Q: What does r2SCAN+rVV10 give for NH4VCl3 [C2221, #20]?
A: The heat of formation is -1.05 eV per atom.

Task: estimate the r2SCAN+rVV10 result for Gd6FeBi2 [P-62m, #189].
Answer: density ρ 9.15 g/cm^3, signed distance to the hull of all other phases (positive above) -12 meV per atom, E_coh 4.54 eV per atom and DOS at EF 0.63 per eV per atom

Task: estimate the DFT-PBE result for Ni2TaAl [Fm-3m, #225].
Answer: magnetization M 0.00 μ_B/atom

Task: estimate the DFT-r2SCAN result for Fe4RuRh3 [Im-3m].
Answer: maximum local moment m_max 3.45 μ_B, saturation magnetization 1.98 T, magnitude of the spin polarization at the Fermi level 53 % and energy of the lowest non-ferromagnetic order relative to the ferromagnetic state 47.2 meV per magnetic atom

Task: estimate the DFT-HSE06 result for KMn4AsSe3 [Amm2, #38].
Answer: heat of formation -0.96 eV per atom

Q: What does DFT-r2SCAN give for CoO(OH) [R3m, #160] (non-spin-polarized)?
A: The modulus of rigidity is 66 GPa and the elastic modulus (E) is 173 GPa.

Task: estimate the DFT-r2SCAN result for AgCu3S5 [R3m].
Answer: density ρ 4.67 g/cm^3, signed distance to the hull of all other phases (positive above) 41 meV per atom, E_coh 3.44 eV per atom and DOS at EF 0.36 per eV per atom

Q: What does DFT-PBE give for HfNiP [Pnma, #62]?
A: The heat of formation is -1.06 eV per atom.

Q: What does r2SCAN+D4 give for LaVON2 [Pma2, #28]?
A: The magnetization M is 0.00 μ_B/atom.

Task: estimate the DFT-PBE result for Li2CdSiO4 [Pmn21].
Answer: heat of formation -2.19 eV per atom

Task: estimate the DFT-r2SCAN result for Cs2CdIBr3 [P4/nmm, #129].
Answer: density ρ 4.30 g/cm^3, signed distance to the hull of all other phases (positive above) 0 meV per atom and E_coh 2.69 eV per atom

Q: What does DFT-r2SCAN give for LiRu4ZnP4 [P4/mmm, #123]?
A: The mean atomic volume is 14.5 A^3/atom.

Q: What does DFT-r2SCAN give for TaMo2N2 [P63/mmc, #194]?
A: The modulus of rigidity is 149 GPa and the elastic modulus (E) is 389 GPa.

Task: estimate the DFT-r2SCAN result for Co3V2O10 [R-3m] (remark: the magnetic order is undecided).
Answer: maximum local moment m_max 0.24 μ_B, saturation magnetization 0.06 T, magnitude of the spin polarization at the Fermi level 100 % and energy of the lowest non-ferromagnetic order relative to the ferromagnetic state 0.0 meV per magnetic atom

Q: What does r2SCAN+D4 give for AuTeCl7 [P-1, #2]?
A: The heat of formation is -0.65 eV per atom.

Q: What does DFT-PBEsol give for Cs4BaU3O12 [Im-3, #204]?
A: The heat of formation is -2.79 eV per atom.

Task: estimate the r2SCAN+rVV10 result for HgIBr [P212121, #19].
Answer: density ρ 6.36 g/cm^3, signed distance to the hull of all other phases (positive above) 9 meV per atom and E_coh 1.65 eV per atom

Q: What does r2SCAN+rVV10 give for Na2Te7 [R-3, #148]?
A: The first-step gravimetric O2 capacity is 5.1 %.

Task: estimate the DFT-r2SCAN result for UMoB4 [Pbam] (remark: the magnetic order is undecided).
Answer: maximum local moment m_max 1.54 μ_B, saturation magnetization 0.32 T and magnitude of the spin polarization at the Fermi level 0.0 %

Task: estimate the DFT-r2SCAN result for VCr2H5 [P63/mmc, #194].
Answer: density ρ 5.05 g/cm^3, E_coh 2.91 eV per atom and DOS at EF 0.32 per eV per atom

Task: estimate the DFT-r2SCAN result for Na4Mn3H2S6 [Cm].
Answer: heat of formation -1.02 eV per atom

Q: What does DFT-r2SCAN give for Lu2YZrN4 [P4/mmm]?
A: The modulus of rigidity is 154 GPa and the elastic modulus (E) is 367 GPa.

Task: estimate the DFT-HSE06 result for CsBePO4 [F-43m, #216].
Answer: computed smallest direct band-gap energy Eg,dir 7.45 eV, density ρ 3.95 g/cm^3 and signed distance to the hull of all other phases (positive above) 73 meV per atom

Task: estimate the r2SCAN+U result for CoV2O5F2 [C2/c, #15].
Answer: mean atomic volume 12.8 A^3/atom